{"compound": "BeGeAs2", "space_group": "R3m, No. 160", "system": "Si dopant on a Ge site, 1 in 7", "method": "DFT (LDA)", "remark": "doubtful: it includes the strain energy of another functional's geometry", "substitution energy [eV]": -0.1}
{"compound": "Li15Si4", "space_group": "I-43d, No. 220", "method": "DFT-PBE", "remark": "doubtful", "near-Fermi-level density of states (DOS, window half-width ≈ 0.4 eV) [states/eV per atom]": 0.245}
{"compound": "orthorhombic RuZrP", "system": "Hf dopant on a Zr site, 12.5% Hf", "method": "DFT-PBEsol", "near-Fermi-level density of states (DOS, window half-width ≈ 0.4 eV) [states/eV per atom]": 0.545}
{"compound": "InNiAg", "space_group": "I4mm, No. 107", "system": "(100) surface plane, 4.7 Å film", "method": "DFT-r2SCAN", "E_vac − EF [eV]": 4.3}
{"compound": "InAg", "space_group": "P-6m2, No. 187", "system": "(11-20) surface plane, 4.9 Å film", "method": "WC", "E_vac − EF [eV]": 4.2}
{"compound": "Ga2S3", "space_group": "R-3c, No. 167", "system": "(11-20) surface plane, 12.4 Å film", "method": "HSE06@PBE", "ionization energy [eV]": 7.2}
{"compound": "CrTa3Te4Se4", "system": "atomically thin sheet", "method": "DFT-r2SCAN", "remark": "not the ground state", "magnetization M [μ_B/atom]": 0.2}
{"compound": "Cd2Zn2S3Te", "space_group": "P3m1", "system": "(11-20) surface, 4.0 Å film", "method": "PBEsol+D3", "remark": "doubtful: it includes the strain energy of another functional's geometry", "specific surface energy [J m⁻²]": 0.5}
{"compound": "hawleyite (CdS)", "system": "(110) surface plane, 12.4 Å film", "method": "GLLB-SC", "computed VBM–CBM gap [eV]": 2.9, "expt.": "bulk CdS (zincblende, F-43m): band gap 2.4 eV (300 K, direct)"}
{"compound": "Nb2ScYO8", "space_group": "P2, No. 3", "method": "DFT-r2SCAN", "remark": "doubtful", "average electron effective mass [m_0]": 2.26}
{"compound": "SnCuO2", "space_group": "P4mm, No. 99", "method": "MACE-MPA-0 (machine-learned potential)", "remark": "doubtful: it includes the strain energy of another functional's geometry", "enthalpy of formation [eV per atom]": -0.9}
{"compound": "ordered Ge0.5Si0.5O2", "space_group": "P-421m, No. 113", "method": "DFT-PBE", "cell volume per atom [Å³/atom]": 9}
{"compound": "LiNiSSe", "space_group": "P3m1", "system": "(11-20) surface, 6.9 Å film", "method": "DFT-PBEsol", "specific surface energy [J m⁻²]": 0.7}
{"compound": "PtHfS4", "system": "atomically thin sheet", "method": "r2SCAN+rVV10", "electron affinity [eV]": 4.9}
{"compound": "ReP3", "space_group": "Pnma, No. 62", "system": "(001) surface plane, 7.8 Å film", "method": "DFT-PBE", "specific surface energy [J m⁻²]": 1.9}
{"compound": "ordered Mg2Si0.5Ge0.5", "space_group": "P4/mmm, No. 123", "system": "(101) surface plane, 14.5 Å film", "method": "DFT-PBE", "computed minimum direct band gap [eV]": 0.429}